Computed values

a regular Si-Si bond with added Cl near the SiO2/Si(001) interface (model 3) (1.6 Å on the silicon side of interface no. 1) was studied in TASK (remark: one site in one model; the passivant doesn't stay bonded at the defect; the defect moves or rebonds away from this site; its depth differs with its charge; the same calculation in HSE06 missed its lab check), where its transition level above valence band of Si (0/-1) equals 0.63 eV.

Within r2SCAN, interstitial hydrogen near the interface between HfSiO4 and Si(001) (7.9 Å deep on the Si side of interface 2, lower Si(001)/HfSiO4, 2 Si bonds at q = +1, 1 Si bonds at q = -1) (remark: one site in one model; a metastable level in HSE06; the same calculation in HSE06 missed its lab check) is found to have a transition level above valence band of Si (+1/0) of 0.53 eV and a transition level above valence band of Si (0/-1) of 0.58 eV.

Within HISS, interstitial hydrogen near the interface between Al2O3 and Si(001) (0.8 Å into the Si from interface 1, the upper (001) face of Si against Al2O3, bonded to 1 O at charge +1, bonded to 1 Si at charge -1) (remark: one site in one model; a metastable level in HSE06; its rebonding leaves an atom further out short of a bond; the same calculation in HSE06 missed its lab check) is found to have a transition level above valence band of Si (0/-1) of 1.14 eV.

Within r2SCAN, a Si vacancy defect near the (111) Si/Si3N4 interface (0.7 Å into Si from interface 1, site bonded to 1 N and 3 Si) (remark: one site in one model; a nearby site is lower; a lower state of another sort isn't counted; the same calculation in HSE06 missed its lab check) is found to have a transition level above valence band of Si (0/-1) of 0.58 eV.

Within r2SCAN, V_O near the interfaces of a Hf0.5Zr0.5O2/SiO2 bilayer on Si(001) (1.1 Å into the amorphous Hf0.5Zr0.5O2 from interface 2, the first interface of SiO2 with Hf0.5Zr0.5O2, at a site bonded to 1 Hf + 2 Zr) (remark: one site in one model; a metastable level in HSE06; not converged with the cell's size; a lower structure may be missing; the same calculation in HSE06 missed its lab check) is found to have a transition level above valence band of Si (+2/+1) of 0.57 eV.

interstitial H near the interface of pseudomorphic Ge on Si(001) (6.8 Å into the Si from interface 1, bonded to 2 Si at charge +1, bonded to 1 Si at charge -1) was studied in HSE06 (remark: one site in one model; one charge is only metastable; this method missed its lab check), where its transition level above valence band of Si (+1/-1) equals 0.77 eV, its transition level below conduction band of Si (+1/-1) equals 0.35 eV, its transition level above valence band of Ge (0/-1) equals -0.35 eV, its transition level below conduction band of Ge (0/-1) equals 0.79 eV, its transition level above valence band of Si (0/-1) equals 0.61 eV and its transition level below conduction band of Si (0/-1) equals 0.51 eV.

Within HSE06, a Si vacancy with added H near the interface of HfO2 on Si(001) (3.1 Å into the Si from interface 1, the upper (001) face of Si against HfO2) (remark: one site in one model; the passivant doesn't stay bonded at the defect; includes a wider rearrangement of the stack; the defect moves or rebonds away from this site; its depth differs with its charge; this method missed its lab check) is found to have a transition level above valence band of Si (+2/+1) of 0.72 eV, a transition level above valence band of Si (+2/0) of 0.82 eV and a transition level above valence band of Si (+1/-1) of 0.83 eV.

interstitial carbon near the interface between Si4O5N2 and Si(001) (0.7 Å into the Si from interface 2, bonded to 1 H + 3 Si at charge +2, bonded to 3 Si at charge -2) was studied in r2SCAN (remark: one site in one model; one charge is only metastable; the defect moves or rebonds away from this site; the same calculation in HSE06 missed its lab check), where its transition level above valence band of Si (+2/+1) equals -1.22 eV.